1. Na3PuO4(O2) (P21/c, no. 14): r²SCAN electron mass (at 5° from a) 13 m_e, electron mass (along b) 19 m_e, electron mass (at 5° from the normal to the ab plane) 21 m_e